Calculated properties

| Crystal | Symmetry | Case | Functional | Remark | Result | measured |
|---|---|---|---|---|---|---|
| TaWN2 | Imm2 | - | AM05 | - | mean density of states in a window of roughly ±0.2 eV centred on EF 0.349 states/eV per atom | - |
| Ag1 Ca1 La1 | I4mm | at the lattice parameters of CaLaZn | SevenNet-l3i5 (machine-learned potential) | - | elastic stiffness constant C44 15.15 GPa; Poisson's ratio (Hill) 0.321; longitudinal sound speed in the polycrystalline material 3.187 km s⁻¹; polycrystalline shear wave velocity 1.637 km s⁻¹; Debye temperature from elastic constants 174.0 K | - |
| InAg2SnBi | C2/m | - | HSE | - | mean atomic volume 25.5 Å³/atom | - |
| Cd5 S2 Se4 Sn1 | C2/m | - | r²SCAN | - | formation enthalpy -0.62 eV atom⁻¹ | - |
| Ag2 Ca1 Cl4 | C2/m | - | LAK | doubtful: it includes the strain energy of another functional's geometry | formation enthalpy -1.66 eV atom⁻¹ | - |
| Ba1 Pb2 Te4 Tl2 | C2/m | - | AM05 | - | mh* (harmonic average over directions) 0.237 m_0 | - |
| ordered Mg₀.₅Cd₀.₂₅Zn₀.₂₅Te | C2 | - | HSE | - | mean atomic volume 32.9 Å³/atom | - |
| InVO4 | I41/a | - | r²SCAN | - | formation enthalpy -2.26 eV atom⁻¹ | - |
| Ag2 Co3 Ti2 | R3m | - | SevenNet-l3i5 (machine-learned potential) | - | bulk modulus K 111 GPa | - |
| Ge2 Mn3 Zn1 | P6/mmm | - | GGA-PBEsol | doubtful | magnetocrystalline anisotropy energy (positive for an easy axis) -0.164 meV/atom | - |
| ordered Mg₀.₅Zn₀.₅O | P3m1 | - | PBEsol+D3(BJ) | - | calculated electronic band gap 1.70 eV | Mg0.5Zn0.5O (alloy): band gap = 4.5 eV (film, metastable solid solution) |
| F9 Ga1 Sc2 | P3̄m1 | -3.6% uniaxial strain parallel to [0001] | PET-MAD-S 1.6+D3(BJ) (machine-learned potential) | - | mean atomic volume 15.1 Å³/atom | - |
| HfZrSbP | P-6m2 | - | PET-MAD-S 1.6 (machine-learned potential) | - | lowest zone-centre optic mode frequency (negative when imaginary) 82.53 cm-1 | - |
| MoRh8 | I4/mmm | -3% biaxial strain in the (001) plane, other dimensions held | MS-B86bl | - | calculated electronic band gap 0.00 eV | - |
| Nb1 Si2 Ti3 | Fmm2 | - | GGA-PBEsol | - | mean atomic volume 15.3 Å³/atom | - |
| zinc-blende titanium(IV) carbide | - | - | GFN1-xTB (tight binding) | - | bulk modulus K 184 GPa | TiC (Fm-3m): bulk modulus = 247 GPa (initial value from lattice parameter compression, shock-based marker pressure scale, high-pressure X-ray diffraction) |